First-principles data

Compound & Symmetry & System & Method & Remark & A$_{iso}$(¹⁷⁷Hf) [MHz] & ¹⁷⁷Hf dipolar HFC A$_{dip}$ (A∥ = A$_{iso}$ + 2A_dip) [MHz] \\
\hline
orthorhombic HfO$_{2}$ & Pca2$_{1}$ & La$_{\mathrm{Hf}}$, charge 0, spin 1/2, about C1 symmetry, nucleus: Hf with 7 O at 2.02 to 2.25 Å, 2.1 Å from the atom with the most spin, mean of 2 alike & r2SCAN on HSE06 geometries & a lower, rearranged state exists; the electron may be partly the host's own; the isotropic part lacks core polarization & -20.8 & -0.86 \\